Computed values

compound; system; functional; Te Bader charge (mean of 4 atoms, 2.9 Å from defect centre) [e]; Cd Bader charge (mean of 3 atoms, 4.6 Å from defect centre) [e]; Cd Bader charge (mean of 8 atoms, 4.7 Å from defect centre) [e]; Te Bader charge (mean of 3 atoms, 5.4 Å from defect centre) [e]; Bader atomic charge at a single Te site (distance to defect centre: 5.5 Å) [e]
cubic CdTe; substitutional Ge on the Cd site, defect charge of 0; DFT (r2SCAN); -0.58; 0.60; 0.60; -0.60; -0.60